Calculated properties

Calculations on shear displacement of 1/2[1-11] across the (110) slip plane in cobalt monoaluminide [No. 221] (2% in-plane biaxial tension (strain)) with r²SCAN (remark: not checked against measurements; the energy rises all the way to the end) yield an unstable stacking fault energy γ_usf with in-plane relaxation also allowed of 1500 mJ/m² and a fractional slip displacement at the energy maximum, with lateral as well as normal relaxation of 1. Calculations on Si on Ga's site in wurtzite GaN [P63mc] (charge +1, C3v symmetry, local vibrational mode: the 3rd highest of 5, mainly a stretch of N-Si) with r²SCAN (remark: may lie within the host's longitudinal optical band) yield an isotopic shift Δν in the harmonic approximation (³⁰Si relative to ²⁸Si at the Si atom of the defect) of -4.8 cm^-1 and a harmonic wavenumber shift Δν for ¹⁵N-for-¹⁴N substitution at one nitrogen atom 1.79 Å from the defect's silicon of -13.7 cm^-1. With HSE06 (partly with r2SCAN force constants) + T-matrix and Boltzmann transport, we obtain for substitutional yttrium on the magnesium site in rocksalt magnesium monoxide (charge state +1, free-carrier scattering neglected, defect concentration 1 × 10²⁰ cm⁻³) (remark: the same calculation in r2SCAN missed its lab check on dopants that give free carriers; the defect's scattering is probably a little low) an average phonon-defect scattering rate at 2 THz due to force-constant changes only of 0.059 ns⁻¹, an average phonon-defect scattering rate at 3 THz due to force-constant changes only of 0.54 ns⁻¹, an average phonon-defect scattering rate at 4 THz due to force-constant changes only of 2.4 ns⁻¹, an average phonon-defect scattering rate at 6 THz due to force-constant changes only of 16 ns⁻¹, an average phonon-defect scattering rate at 8 THz due to force-constant changes only of 83 ns⁻¹ and an average phonon-defect scattering rate at 12 THz due to force-constant changes only of 180 ns⁻¹. With LAK on r2SCAN geometries, we obtain for an In atom (bonded to 6 O; 3.20 Å from the defect) at interstitial H (charge -1; as H on metal; nearest metals In at 2.0 Å, In at 2.0 Å, In at 2.7 Å, In at 3.1 Å and In at 3.2 Å) in amorphous oxide of In and Zn in the atomic ratio 5:1 (remark: such values missed their lab check, which had only other elements; a learned potential made the glass; usually not the lowest form at this charge; includes a lasting rearrangement of the glass) a nuclear quadrupole interaction constant C_Q(¹¹⁵In) of 238 MHz. With ωB97M-V/C-PCM//B3LYP-D4, we obtain for the aqueous oxidation of the Si-Si bond of SiH2(SiH3)-SiH3 (a cluster model of silicon) by H2O2 with H3O⁺ (3 additional explicit water molecules, 1 M preassociated etchant, single-step oxidation) (remark: this method missed its lab check) a free energy of the pre-reaction complex with respect to the isolated reactants at 25 °C of 30.0 kJ/mol and a Gibbs energy ΔG of the post-reactive complex relative to the reactants at infinite separation (25 °C) of -479.6 kJ/mol. Calculations on hydrogen at an interstitial site in 4H-carborundum (4H, q = -1, without phonon-carrier scattering, isotropic average) with r2SCAN + T-matrix and Boltzmann transport (remark: this method missed its lab check on dopants that give free carriers; the defect's scattering is probably a little low) yield a 300 K lattice thermal conductivity at a defect density of 1E17 cm-3 of 428 W/m-K, a κ_L at room temperature with 1 × 10¹⁸ defects/cm³ of 423 W/m-K, a κ_L at room temperature with 1 × 10¹⁹ defects/cm³ of 388 W/m-K, a k_ph (300 K, defect conc. 1e20 cm⁻³) of 272 W/m-K and a 300 K lattice thermal conductivity at a defect density of 1E21 cm-3 of 135 W/m-K. Calculations on substitutional carbon on the oxygen site neighboring substitutional silicon on the hafnium site in baddeleyite-type hafnium(IV) oxide (charge +4, at a 3-fold site of O, C1 symmetry, local vibrational mode: the highest of 3, mainly a stretch of O-C) with r²SCAN (remark: its lab check passed, but had no case like this) yield a harmonic isotopic shift Δν relative to ¹²C on ¹³C labeling of the defect's C atom of -36.9 cm^-1 and a harmonic wavenumber shift Δν for ¹⁸O-for-¹⁶O substitution at one oxygen atom 1.26 Å from the defect's carbon of -30.2 cm^-1. With ωB97M-V//ωB97X-D3(BJ), we obtain for the gas-phase dissociation CF3SO3H⁺ → CF3SO3 + H⁺ (parent molecule: trifluoromethanesulfonic acid) (remark: not checked against measurements) a D(0 K) of 6.71 eV. Calculations on polar orthorhombic (Pca2_1) ZrO2, Sn on 6.25% of cation sites, uncompensated O vacancies on 1.56% of O sites (cell and ions relaxed to zero stress, single Zr30Sn2O63 SQS cell) with r2SCAN+rVV10 (remark: not checked against measurements) yield a calculated bandgap (counting any defect levels) of 2.76 eV. Calculations on the decomposition of adsorbed Ru(CH2C(CH)CH2)(CO)3 into adsorbed Ru(CO)3 and adsorbed CH2C(CH)CH2 on the Al-terminated (100) surface of RuAl with RPBE//rev-vdW-DF2 (remark: this method puts whole depositions too far uphill) yield a surface reaction energy ΔE, each adsorbate in its own cell of -0.97 eV. Calculations on dissociative electron ionisation of an isolated ZnCl(NH2) molecule into Zn(NH2)⁺, atomic chlorine and 2 outgoing electrons with B2GP-PLYP-D3(BJ)//ωB97X-D3(BJ) (remark: not checked against measurements) yield a 0 K thermochemical threshold energy of 12.48 eV. Calculations on L12 MgAg3 (r2SCAN-relaxed structure) with r2SCAN+SOC + Boltzmann transport with a constant mean free path (remark: the same calculation in r2SCAN missed its lab check) yield an ordinary R_H (295 K, B → 0) of -0.318 ×10⁻¹⁰ m³/C.